Computed values

clean (0001) surface of ruthenium in comparison with amorphous SiO₂ bearing 4.1 OH per square nanometer, initial uptake of tricarbonyl(1,3-cyclohexadiene)ruthenium after the inhibitor aniline (100 Pa; a layer with a one-molecule gap in each cell wherever it stays), precursor pressure of 10 Pa
functional: transition-state theory on optB88-vdW//r2SCAN+rVV10 (no better than guessing on published processes)
remark: r2SCAN+rVV10 missed its lab check on sticking probabilities; first steps on ideal surfaces, not a film's selectivity; one patch of a glass that a learned potential made; the limits are for a further step that takes 1 s or no time; the slab has a lower form; this approach missed its lab check on selectivity; uptake on Ru(0001) may be too high; uptake on SiO2 may be too low
lower bound on log10(r_uptake on Ru(0001) / r_uptake on SiO₂) at 150 °C: 1.5
lower bound on log10(r_uptake on Ru(0001) / r_uptake on SiO₂) at 250 °C: 2.3
lower bound on log10(r_uptake on Ru(0001) / r_uptake on SiO₂) at 350 °C: 2.8
upper estimate of log10 of the uptake rate on Ru(0001) relative to SiO₂ at 150 °C: 10.0
upper estimate of log10 of the uptake rate on Ru(0001) relative to SiO₂ at 250 °C: 10.7
upper estimate of log10 of the uptake rate on Ru(0001) relative to SiO₂ at 350 °C: 9.7